Computed values

An F atom (bonded to Al of the surface) of intact adsorbed NF3 on F-terminated amorphous Al₂O₃ (7.2 F nm⁻²) (coverage 0.90 per nm²) was studied in r2SCAN ΔSCF on r2SCAN+rVV10 geometries (remark: not checked against measurements; one small patch, and a learned potential made the glass; the surface is metastable, as it has a lower form; partly dissociated, with a bond stretched by over 18%; at best metastable, as a reacted form is lower), where its initial-state part of the F 1s shift (relative to F bonded to N in gaseous NF3) equals 0.48 eV.
The Fᵢ–S_O pair in alpha-quartz SiO₂ (charge +1, atom: F with 1 S at 1.63 Å, part of the defect) was studied in r2SCAN ΔSCF (remark: such values missed their lab check, which had only other elements), where its initial-state part of the F 1s shift (relative to F on O's site at charge +1) equals -1.20 eV.
An F atom (in C4F5; bonded to C; one of 4 alike) of reacted hexafluorobutadiene (split into C4F5 (on Ti) and F (on Ti)) on bare, unpassivated (100) TiN (coverage 0.86 per nm²) was studied in r2SCAN ΔSCF on r2SCAN+rVV10 geometries (remark: not checked against measurements; other products may be lower), where its initial-state part of the F 1s shift (relative to F bonded to C in gaseous C4F6, 1.31 Å from its heavy neighbour, after adding the adsorbate-free surface's work function) equals -1.84 eV.
Within r2SCAN ΔSCF on r2SCAN+rVV10 geometries, an F atom (in C4F5; bonded to C; F-C 1.37 Å; one of 3 alike) of reacted hexafluorobutadiene (split into C4F5 (on N) and F (on Si)) on a-Si₃N₄ surface at coverages of 4.3 nm⁻² for NH₂ and 4.3 nm⁻² for NH (coverage 0.86 per nm²) (remark: not checked against measurements; one small patch, and a learned potential made the glass; the surface is metastable, as it has a lower form; other products may be lower) is found to have an initial-state part of the F 1s shift (relative to F bonded to C in gaseous C4F6, 1.35 Å from its heavy neighbour) of -1.40 eV.
Within r2SCAN ΔSCF on r2SCAN+rVV10 geometries, an F atom (in ClF, which has no bond to the surface; bonded to Cl; accepting an H bond from O) of reacted ClF3 (split into ClF2 (on Hf) and F (on Hf)) on hydroxylated monoclinic HfO₂ (1̄11) facet with 2.3 terminal OH and 2.3 μ-OH groups per nm² (coverage 0.76 per nm²) (remark: not checked against measurements; other products may be lower) is found to have an initial-state part of the F 1s shift (relative to F bonded to Cl in gaseous ClF3, the mean over its unlike such atoms) of -1.21 eV.
Within r2SCAN ΔSCF on r2SCAN+rVV10 geometries, an F atom (in F4S, which has no bond to the surface; bonded to S; one of 2 alike) of reacted SF6 (split into F4S (with no bond to the surface) and 2 × F (on Si)) on OH- and H-passivated Si(100)-2×1 (one of each per dimer, OH lining one side of the row and H the other) (coverage 0.85 per nm²) (remark: not checked against measurements; other products may be lower) is found to have an initial-state part of the F 1s shift (relative to F bonded to S in gaseous SF6) of -0.07 eV.